Task: estimate the r2SCAN result for AlTi$_2$B$_6$ (P6/mmm).
Answer: mean interband ε2 from 800 to 2500 nm 27

Q: What does r2SCAN give for Cu$_2$ScSi$_2$ (I4/mmm)?
A: The mean interband ε2 from 800 to 2500 nm is 26.